{"formula": "interstitial Cl in amorphous In-Ga-Zn oxide (In:Ga:Zn = 10:1:1)", "case": "at a site where it rests at charge -1 as a chloride ion, with Cl bonded to In at 2.68 Å, In at 2.75 Å, In at 2.82 Å, Fermi level at the conduction band minimum, against ½Cl2", "xc": "HSE06 (relaxed in HSE06)", "remark": "a learned potential made the glass; not checked against measurements; one site in one model", "formation energy (charge -1) [eV]": -0.22}
{"formula": "wurtzite-structure GaN with 4.17% of its cation sites occupied by B", "case": "(0001) film, +2% biaxial strain, one Ga46B2N48 SQS", "xc": "r2SCAN+rVV10", "remark": "not checked against measurements", "longitudinal sound speed along c at open circuit [km/s]": 8.04}
{"formula": "amorphous In-Zn-O with In:Zn = 2:1", "case": "In atom (bonded to 4 O and 1 H; to 5 O without the defect; 1.82 Å from the defect) at interstitial H (charge -1; as H on metal; nearest metals Zn at 1.7 Å, In at 1.8 Å, Zn at 3.0 Å, In at 3.2 Å and In at 3.3 Å)", "xc": "r²SCAN", "remark": "not checked against measurements; a learned potential made the glass; usually not the lowest form at this charge; without the cell's charged background, about 0.2 eV higher per unit of positive charge; with the core hole its sign may differ", "initial-state In 1s binding-energy shift (relative to its element's mean in the defect-free film) [eV]": 0.46, "initial-state In 1s binding-energy shift (relative to the same atom without the defect) [eV]": -0.02}
{"formula": "reaction Ti(N(CH3)2)3(Cp)* → Ti(N(CH3)2)2(Cp)* + N(CH3)2* on Al-terminated Al3Ti(110)", "xc": "optB88-vdW//rev-vdW-DF2", "remark": "this method puts whole depositions too far uphill", "reaction energy (each species adsorbed separately) [eV]": -1.45}
{"formula": "diamond(111), with one H on each top C atom", "case": "recoil ejection of CH from the surface, kick along the outward normal to the group CH as a whole, which has 3 C-C bonds to the surface and whose C lies 1.10 Å below the highest atom, 0.88 nm² cell at 0 K, one trajectory after a recoil of 15.74 eV", "xc": "r2SCAN molecular dynamics", "kinetic energy of the CH along the normal (at 3.66 fs) [eV]": 12.01, "kinetic energy of the CH along the normal (at 8.2 fs) [eV]": 5.7, "kinetic energy of the CH along the normal (at 15.63 fs) [eV]": 1.7, "kinetic energy of the CH along the normal (at 26.13 fs) [eV]": 1.16, "kinetic energy of the CH along the normal (at 38.13 fs) [eV]": 1.34, "kinetic energy of the CH along the normal (at 50.13 fs) [eV]": 1.32}
{"formula": "Ru(0001) with a quarter monolayer of atomic oxygen adsorbed at hcp hollows in a (2×2) arrangement", "case": "C atom (bonded to 3 H and Si; C-Si 1.89 Å; one of 2 alike) of intact adsorbed SiMe3(NHSiMe3), coverage 0.99 × 10¹⁴ cm⁻²", "xc": "r2SCAN on r2SCAN+rVV10 geometries", "Bader charge of C (ground state) [e]": -0.72, "Bader charge of C (with the core hole, counting its charge) [e]": -1.45, "adsorbate's gain of Bader electrons with the core hole (which overstates the charge transfer)": 0.36}
{"formula": "the first intermediate in the aqueous cleavage of the Si-Ge bond of SiH2(GeH3)-GeH3 (a cluster model of SiGe) by H2F3⁻", "case": "3 further explicit waters, etchant at 1 mol/L, associative path; at this point: adduct", "xc": "ωB97M-V/SMD//B3LYP-D4", "Si-Ge Wiberg bond order (bond to the leaving group)": 0.95, "intrinsic atomic orbital charge on the central Si [e]": 0.60, "intrinsic atomic orbital charge on the leaving Ge [e]": 0.17, "Si-F Wiberg bond order (new bond)": 0.30}
{"formula": "dissociation of adsorbed MoO(OH) into MoO2* and H* on Si-terminated Mo3Si(110)", "xc": "optB88-vdW//rev-vdW-DF2", "remark": "this method puts whole depositions too far uphill", "reaction energy (each species adsorbed separately) [eV]": -0.28}
{"formula": "SnO2:F (P42/mnm, 1.04% of O sites, [F] = 5.7×10²⁰ cm⁻³)", "case": "periodically repeated neutral dopants, lattice constants fixed at the undoped r2SCAN values, no SOC", "xc": "TASK on r2SCAN geometries", "remark": "the same calculation in HSE06 missed its lab check", "Fermi level above the valence band edge [eV]": 3.430, "rise of the absorption edge [eV]": 0.906, "optical effective mass of the electrons [m_e]": 0.359, "unscreened plasma energy [eV]": 1.49}
{"formula": "gas-phase formation of the bare Fe⁺ ion via e⁻ + Fe(OH) → Fe⁺ + OH + 2e⁻", "xc": "r2SCAN-D4//ωB97X-D3(BJ)", "remark": "not checked against measurements; a ground state's spin is unsure", "thermochemical threshold energy at 0 K [eV]": 11.48}
{"formula": "gas-phase dissociative electron attachment e⁻ + SeCl(OEt) → Se(OEt) + Cl⁻", "xc": "B2GP-PLYP-D3(BJ)//ωB97X-D3(BJ)", "remark": "not checked against measurements", "thermochemical threshold energy at 0 K [eV]": -0.93}
{"formula": "reaction Sn(OH)2(CH3)(OSn(OH)2(CH3)) + H2O = 2 Sn(OH)3(CH3) in aqueous medium", "case": "1 mol dm⁻³ in pure water, undissociated forms, no explicit solvent", "xc": "DLPNO-CCSD(T)/CBS//B3LYP-D4 plus ωB97M-V/SMD solvation", "remark": "checked against only a few measurements", "Gibbs energy of reaction at 25 °C [kJ/mol]": -6.3}
{"formula": "gaseous Ca(O2CH)2⁺", "case": "doublet, rearranged, cation of: bis(formato)calcium", "xc": "ωB97X-D3(BJ)", "shortest Ca-O distance [Å]": 2.200}
{"formula": "polar orthorhombic HfO2 (space group 29) with a cation-site Ce fraction of 12.5%", "case": "(111)-oriented film, ε = 0% (biaxial), one Hf28Ce4O64 special quasirandom structure, monodomain, x1 along the long cell axis, x3 along P referenced to fluorite", "xc": "LDA", "remark": "not checked against measurements", "piezoelectric constant e33 [C/m²]": -1.52, "piezoelectric constant e31 [C/m²]": -1.08, "piezoelectric constant e32 [C/m²]": -1.20, "piezoelectric constant e15 [C/m²]": -0.06, "piezoelectric constant e24 [C/m²]": 0.73}
{"formula": "the reaction CHC* → C2* + H* on Si-terminated C49-TiSi2(021) (axes a < c < b)", "xc": "harmonic transition-state theory on r2SCAN+rVV10//rev-vdW-DF2", "remark": "the same calculation in rev-vdW-DF2 missed its lab check on barriers", "log10 of the forward rate constant in s⁻¹ (200 °C)": 0.8, "log10 of the forward rate constant in s⁻¹ (300 °C)": 2.9, "log10 of the forward rate constant in s⁻¹ (400 °C)": 4.5, "log10 of the backward rate constant in s⁻¹ (300 °C, per site at unit coverages)": 4.5}
{"formula": "GaAs", "sg": "F-43m", "case": "interstitial Zn at the As core of the 90° Shockley partial, Burgers vector 1/6⟨112⟩, line along ⟨110⟩, glide plane (111), core structure: glide set, with the double-period reconstruction, one defect per 16.0 Å of line", "xc": "r²SCAN", "distance from Zn to its nearest atom (at the core, charge -2) [Å]": 2.38, "Löwdin charge of Zn (at the core, charge -2) [e]": 1.27, "distance of its best site from the core's centre (charge -2) [Å]": 4.6, "excess Voronoi volume of its best site in the clean core (charge -2) [%]": -1.6}
{"formula": "Mo", "sg": "Im-3m", "case": "step along [0-11] (that of faces tilted towards (100)) on the (211) surface, unreconstructed, one layer high, from the vicinal (311) surface with terraces 7.2 Å wide", "xc": "PBEsol", "remark": "the same calculation in r2SCAN+rVV10 missed its lab check; depends on the convention for the terraces' area, here their perpendicular projection", "step formation energy per period [meV]": 444, "step formation energy per length [meV/Å]": 100.3}
{"formula": "gaseous PH2Et", "case": "name: ethylphosphine", "xc": "binary-encounter-Bethe (BEB) theory on Hartree-Fock orbitals with an ωB97M-V threshold", "remark": "not checked against measurements", "electron-impact ionization rate coefficient (Maxwellian electrons, kT = 2 eV) [m³/s]": 2.8e-16, "electron-impact ionization rate coefficient (Maxwellian electrons, kT = 3 eV) [m³/s]": 2.2e-15, "electron-impact ionization rate coefficient (Maxwellian electrons, kT = 5 eV) [m³/s]": 1.4e-14, "electron-impact ionization rate coefficient (Maxwellian electrons, kT = 10 eV) [m³/s]": 7.1e-14}
{"formula": "coincidence interface of RuAl(110) with N-terminated TiN(111)", "case": "13:21 surface unit cells, twist angle 11.3°, in-plane strain in TiN of 1.7% and -1.2%", "xc": "r²SCAN", "remark": "not checked against measurements; an idealized interface", "work of cleaving inside the RuAl, leaving its interfacial layer attached [J/m²]": 4.56}
{"formula": "scission of surface-bound CHCHCHC into surface-bound CHCHC and CH on Rh(111)", "xc": "rev-vdW-DF2", "remark": "not checked against measurements", "reaction energy (each species adsorbed separately) [eV]": 0.00}
{"formula": "near-interface N dangling bond with two N-Si back bonds in a nitrided-SiO2/Si(110) stack", "case": "0.3 Å into the amorphous SiO2 from interface 2, total charge 0, reaction: N• + H2 → N-H + H", "xc": "HSE06", "remark": "one path at one site in one model; the released atom ends up bonded, not free; not checked against measurements", "forward barrier [eV]": 0.55, "reverse barrier [eV]": 1.64, "reaction energy (final less initial state) [eV]": -1.09}
{"formula": "amorphous Al2O3 with 7.2 OH per nm²", "case": "reaction O-H* + MoCl5 → O-MoCl4* + HCl at a full inhibitor layer of pyrrole (bound by pyrrole + OH* → C4H4N* + H2O; 2.7 per nm²), 1.11 nm² cell, gas at 10 Pa", "xc": "transition-state theory on optB88-vdW//r2SCAN+rVV10", "remark": "not checked against measurements; from a constrained structure, not a true saddle; one patch of a glass that a learned potential made; the slab has a lower form; the true top may be higher; with estimated vibrations", "Arrhenius activation energy of the reaction from the adsorbed state (400 °C) [eV]": 0.38, "log10 of the rate constant of the reaction from the adsorbed state in s⁻¹ (400 °C)": 10.4, "log10 of the reaction probability per collision (400 °C)": 0.0}
{"formula": "GaMe adsorbed on α-cristobalite SiO2(101) with 4.9 single silanols per nm²", "case": "coverage 0.61 per nm², reacted: split into GaOH (with OH from the surface, unbound) and CH3 (on Si), 1 Ga-C bond opened", "xc": "ωB97M-V//r2SCAN+rVV10", "remark": "the same calculation in r2SCAN+rVV10 missed its lab check; other products may be lower", "reactive adsorption energy from the gas (negative if exothermic) [eV]": -1.05}
{"formula": "the bcc Mo(110) / about 10 Å of melt-quenched TiN / bcc Mo(110) junction", "case": "mean of 3 small samples, listed from the bottom up, close-packed rows parallel", "xc": "r2SCAN + Landauer transport", "remark": "this method missed its lab check on sharp joins of pure metals; a learned potential made the glass; the film has reacted with the leads", "specific resistance [fΩ m²]": 3.99}
{"formula": "interstitial O in a non-crystalline In-Ga-Zn mixed oxide (In:Ga:Zn = 1:2:1 by moles of metal)", "case": "site relaxing to a peroxide at q = 0, first O: d(O–Ga) = 1.91, 2.11 Å, second O: d(O–Ga) = 1.95 Å, d(O–Zn) = 2.03 Å", "xc": "HSE06", "remark": "a learned potential made the glass; not checked against measurements, and a related check on crystals missed; one site in one model; includes a lasting rearrangement of the glass", "transition level above valence band (0/-2) [eV]": 1.76}
{"formula": "the aqueous conversion of [Co(NO3)(H2O)5]²⁺ (octahedral, singlet, ligand bound by 1 O) to [Co(NO3)(H2O)5]²⁺ (pentagonal bipyramidal, quintet, ligand bound by 2 O)", "case": "ligand, in any protonation state: nitrate", "xc": "PBE0-D3(BJ)/SMD//B3LYP-D4 with no outer waters", "remark": "not checked against measurements", "standard Gibbs energy change at 25 °C [kJ/mol]": 8.1}
{"formula": "organosilicate glass (SiCOH) with CH2 as a quarter of its bridges (modelled as Si32C16O48H32)", "case": "reaction Si-C + H2O → Si-OH + H-C of one molecule with one Si-C bond, at one 1.87 Å bond picked as typical, with the attacked Si bonded to 2 O and 2 C, and the leaving C to 2 H and 2 Si at angles of 108°, 108° and 120° to the bond, with the molecule beside it, before it reacts", "xc": "r2SCAN+rVV10", "remark": "the glass is a bond-switching model", "distance from the attacked Si to the leaving C [Å]": 1.88, "distance from the attacked Si to the molecule's O [Å]": 3.93, "distance from the molecule's O to the transferred H [Å]": 0.97, "distance from the leaving C to the transferred H [Å]": 3.16}
{"formula": "Ge-doped m-ZrO2 (space group P21/c), 6.25 cat.% Ge, with uncompensated O vacancies at 3.12% of O sites", "case": "0 GPa, Zr30Ge2O62 quasirandom supercell, single configuration", "xc": "r2SCAN+rVV10", "remark": "not checked against measurements", "mean static permittivity (at fixed strain)": 20.1, "mean optical permittivity": 4.98, "lowest principal static permittivity (at fixed strain)": 17.2, "middle principal static permittivity (at fixed strain)": 20.8, "highest principal static permittivity (at fixed strain)": 22.2}
{"formula": "rhodium vacancy on the (100)-oriented surface of B20-structured RhSi with both Rh and Si in the terminating layer", "case": "unreconstructed surface, lowest-energy termination", "xc": "r²SCAN", "remark": "not checked against measurements", "Vineyard attempt frequency (along the slower of two perpendicular surface axes) [THz]": 22, "magnitude of the saddle's imaginary frequency (along the slower of two perpendicular surface axes) [THz]": 1.7}
{"formula": "cation-codoped polar orthorhombic ZrO2 containing Al (12.5% of cation sites) and Ta (12.5% of cation sites)", "case": "zero stress, one Zr24Al4Ta4O64 SQS supercell, best unconstrained minimum-energy path found for switching 32 f.u.", "xc": "HSE06 on r2SCAN+rVV10 geometries", "calculated band gap (at the transition state) [eV]": 5.39}
{"formula": "the aqueous cleavage of the Si-N bond of Si(NH2)2(OH)-NHSiH3 (a cluster model of silicon nitride) by water (helped by NH3)", "case": "3 further explicit waters, etchant at 1 mol/L, associative path", "xc": "LC-ωPBE-D3(BJ)/SMD//B3LYP-D4", "remark": "this method missed its lab check; ωB97M-V's Si-N barriers are far below those from measured etch rates", "Gibbs energy barrier at 25 °C (largest rise from the reactants or any minimum reached first) [kJ/mol]": 52.8, "log10 of the Eyring rate per bond in s⁻¹ (25 °C, 1 mol/L of etchant)": 3.5}
{"formula": "Os", "sg": "P63/mmc", "case": "slip by 1/3[-12-10] on (10-10), under 2% compressive biaxial strain in the plane", "xc": "LDA on r2SCAN geometries", "remark": "not checked against measurements", "unstable stacking fault energy (also relaxed sideways) [mJ/m²]": 1392}